Simulation summary

HSE gives the F2 O3 Sr4(110) surface (space group #12) (slab thickness = 10.2 Å) an electron affinity of 1.37 eV. PET-OMAD-S (machine-learned potential) predicts that Ir1 Mg1 Sc2 (space group #123) (remark: doubtful: it relaxed to a cell whose proportions differ from the given one's by over 8%) has a mean atomic volume of 19.7 Å3/atom. LDA gives a neutral Ag vacancy (next to 6 Ag and 6 Al) in Ag3Al5 (space group P2/m) (32-atom cell) a mean density of states in a window of roughly ±0.4 eV centred on E$_F$ of 0.312 states/eV per atom. mBEEF gives K2Sb2STeSe2 (space group P1) (remark: doubtful: it includes the strain energy of another functional's geometry) a ΔH$_f$ of -0.75 eV per atom. GGA-PBEsol predicts that O5 P1 Ta1 (space group #129) has a G$_H$ of 73.58 GPa, a Hill Young's modulus E$_H$ of 189.3 GPa, an elastic stiffness c11 of 362.4 GPa, an elastic stiffness c12 of 51.71 GPa, an elastic stiffness c13 of 80.70 GPa and an elastic stiffness c33 of 208.5 GPa. r²SCANh gives V substituting for Pt in 1T-PtS2 (space group P-3m1) (11.1% V) (remark: doubtful: the moment doesn't fit the electron count, so bands are partly filled on this k-mesh) a theoretical widest DOS gap near the Fermi level E$_F$ of 0.578 eV, a theoretical energy gap between occupied and unoccupied states of 0.000 eV, a net spin magnetisation per cell of 2 μ_B and a largest atomic spin magnetic moment of 1.763 μ_B. Experiment gives undoped PtS2 (P-3m1) a band gap of 0.95 eV (layer-type structure). GGA-PBEsol gives Co1 Ga1 Ni2 (space group #123) an energy relative to the composition-weighted average of Co$_3$Ga and Ni$_3$Ga in their Pm$\bar{3}$m forms of 23.68 meV atom⁻¹. r²SCAN predicts that substitutional silicon on the aluminum site in Al6 Cd4 O12 Te1 (space group #217) (substitution level 1/12) (remark: doubtful) has an energy of substitution of 1.52 eV. r²SCAN gives the Al2 Mn1 Ti1(110) surface (space group #123) (slab thickness = 7.8 Å) an E$_{vac}$ − E$_F$ of 4.36 eV. vdW-DF3-opt2 predicts that the As3 B1 Ga4 Sb2(11$\bar{2}$0) surface (space group #160) (slab thickness = 8.0 Å) (remark: doubtful: it includes the strain energy of another functional's geometry) has a specific surface energy of 0.66 J/m2. HSEsol predicts that a neutral vacancy on the zinc sublattice (5-fold site) in Ag1 Ga4 La2 Zn3 (space group #115) (supercell of 30 atoms) has a mean density of states in a window of roughly ±0.4 eV centred on E$_F$ of 0.360 states/eV per atom. r²SCAN predicts that the Co1 Ir1 Ni1 Rh1(11$\bar{2}$0) surface (space group #160) (slab thickness = 5.3 Å) (remark: doubtful) has an E$_{vac}$ − E$_F$ of 4.67 eV.